Formula & Symmetry & System & Functional & Remark & Result \\
\hline
3C-SiC & F-43m & Ni on Si's site, charge +2, no free-carrier scattering, 1e20 defects/cm³ & PBEsol (partly with r2SCAN force constants) + T-matrix and Boltzmann transport & the same calculation in r2SCAN missed its lab check on dopants that give free carriers; the defect's scattering is probably a little low; may not be converged in the phonon mesh; from a small supercell, whose images affect the defect strongly & lattice thermal conductivity κ$_{L}$ at 300 K including only the force-constant perturbation of the defect 293 W/m·K \\
wurtzite AlN & #186 & Hf$_{\mathrm{Al}}$, charge +1, no free-carrier scattering, 1e20 defects/cm³, averaged over directions & HSE06 (partly with r2SCAN force constants) + T-matrix and Boltzmann transport & the same calculation in r2SCAN missed its lab check on dopants that give free carriers; the defect's scattering is probably a little low & lattice thermal conductivity κ$_{L}$ at 300 K including only the force-constant perturbation of the defect 227 W/m·K \\
tetragonal GeO$_{2}$ & - & Y$_{\mathrm{Ge}}$, charge -1, no free-carrier scattering, 1e20 defects/cm³, averaged over directions & r2SCAN + T-matrix and Boltzmann transport & this method missed its lab check on dopants that give free carriers; rough, as an atom is too loosely held to be harmonic & lattice thermal conductivity at 300 K with defect scattering from the mass difference only 52.9 W/m·K \\
wurtzite GaN & - & B$_{\mathrm{N}}$, charge +4, B relaxed off the site, like an interstitial beside a vacancy, no free-carrier scattering, 1e20 defects/cm³ & HSE06 (partly with r2SCAN force constants) + T-matrix and Boltzmann transport & the same calculation in r2SCAN missed its lab check on dopants that give free carriers; the defect's scattering is probably a little low; from a small supercell, whose images affect the defect strongly; the force constants are rough & in-plane (⊥ c) lattice thermal conductivity at 300 K 56.5 W/m·K; lattice contribution to the thermal conductivity in the c direction at 300 K 53.7 W/m·K \\
c-AsB & - & Fe$_{\mathrm{B}}$, charge +1, no free-carrier scattering & PBEsol (partly with r2SCAN force constants) + T-matrix and Boltzmann transport & the same calculation in r2SCAN missed its lab check on dopants that give free carriers; from a small supercell, whose images affect the defect strongly & lattice heat conductivity for 1 × 10¹⁷ defects per cubic centimetre at 300 K 1230 W/m·K; phonon thermal conductivity at 300 K and a defect density of 1 × 10¹⁸ cm⁻³ 1070 W/m·K; phonon contribution to the thermal conductivity at 300 K with 1 × 10¹⁹ defects per cm³ 538 W/m·K; κ$_{latt}$(300 K) at a defect concentration of 1×10²⁰ cm⁻³ 162 W/m·K; κ$_{L}$ at 300 K with 1 × 10²¹ defects/cm³ 56.2 W/m·K \\
zincblende Ge$_{0.5}$Si$_{0.5}$ & - & Al$_{\mathrm{Si}}$, ordered model, charge -1, no free-carrier scattering, 1e20 defects/cm³ & r2SCAN + T-matrix and Boltzmann transport & this method missed its lab check on dopants that give free carriers; the change in the bonds probably reaches beyond the atoms calculated; the real, disordered material conducts heat much less well & lattice thermal conductivity at 300 K with defect scattering from the mass difference only 128 W/m·K; lattice thermal conductivity κ$_{L}$ at 300 K including only the force-constant perturbation of the defect 97.1 W/m·K \\
monoclinic ZrO2 & P21/c & Ga on Zr's site, charge -1, no free-carrier scattering, 1e20 defects/cm³, averaged over directions & PBEsol (partly with r2SCAN force constants) + T-matrix and Boltzmann transport & the same calculation in r2SCAN missed its lab check on dopants that give free carriers; the defect's scattering is probably a little low; the host's anharmonic force constants fit less well than usual & lattice thermal conductivity κ$_{L}$ at 300 K including only the force-constant perturbation of the defect 9.03 W/m·K \\
zincblende AsIn & - & Se$_{\mathrm{As}}$, charge +1, no free-carrier scattering & PBEsol (partly with r2SCAN force constants) + T-matrix and Boltzmann transport & the same calculation in r2SCAN missed its lab check on dopants that give free carriers; the defect's scattering is probably a little low; the host's gap nearly or wholly closes in this functional & lattice heat conductivity for 1 × 10¹⁷ defects per cubic centimetre at 300 K 20.8 W/m·K; phonon thermal conductivity at 300 K and a defect density of 1 × 10¹⁸ cm⁻³ 20.8 W/m·K; phonon contribution to the thermal conductivity at 300 K with 1 × 10¹⁹ defects per cm³ 20.4 W/m·K; κ$_{latt}$(300 K) at a defect concentration of 1×10²⁰ cm⁻³ 18.1 W/m·K; κ$_{L}$ at 300 K with 1 × 10²¹ defects/cm³ 11.6 W/m·K \\